Calculated properties

| compound | symmetry | theory | mean Bader charge (Ag) [e] | mean Bader charge (W) [e] | mean Bader charge (N) [e] | mean Bader charge (H) [e] | mean Bader charge (S) [e] |
|---|---|---|---|---|---|---|---|
| NH4AgWS4 | I-4 | r²SCAN+rVV10 | 0.40 | 1.77 | -1.14 | 0.49 | -0.74 |